* SiH(NMe2)3 adsorbed on bare InP(110), coverage 0.68 per nm², intact: r²SCAN+rVV10 d_min(N_ads-In_surf) 2.47 Å, largest change in silicon-nitrogen bond length on adsorption 0.080 Å, largest change in carbon-nitrogen bond length on adsorption 0.045 Å, largest change in silicon-hydrogen bond length on adsorption -0.028 Å
* HfCp(NMe2)3 adsorbed on hydroxylated bixbyite In2O3(111), with 3.4 bridging OH per nm², molecularly adsorbed at 0.56 per nm²: r²SCAN+rVV10 (remark: a bond of the surface opens) d_min(N_ads-In_surf) 2.50 Å, d_min(Hf_ads-H_surf) 2.35 Å, d_min(Hf_ads-O_surf) 2.08 Å, closest H···N hydrogen-bonding contact, surface O-H as donor 1.75 Å, largest change in hafnium-nitrogen bond length on adsorption 0.178 Å, largest change in hafnium-carbon bond length on adsorption 0.117 Å